1. O vacancy with added Cl near the amorphous SiO₂/amorphous InGaZnO₄ interface, within non-crystalline InGaZnO₄, 0.8 Å from interface no. 1: TASK (remark: one site in one model; shallow levels aren't counted) q for E_VBM ≤ E_F ≤ E_CBM in a-InGaZnO₄ 1 e
2. near-interfacial V_O defect containing 2 added F atoms, a-Al₂O₃ on a-InGaZnO₄, within non-crystalline Al₂O₃, 1.4 Å from interface no. 2: DFT-r2SCAN (remark: one site in one model; shallow levels aren't counted) q for E_VBM ≤ E_F ≤ E_CBM in a-InGaZnO₄ 0.00 e
3. an O vacancy near the interface of amorphous HfO2 on amorphous InGaZnO4, 0.7 Å into the amorphous HfO2 from interface 2, at a site bonded to 2 Hf + 1 Zn: TASK (remark: one site in one model; shallow levels aren't counted; a lower structure may be missing) q for E_VBM ≤ E_F ≤ E_CBM in a-InGaZnO₄ 2 e